First-principles data

Sn2LuCsO6 (Amm2), pressure: 1.5 GPa
functional: PBEsol
calculated E_g: 1.2 eV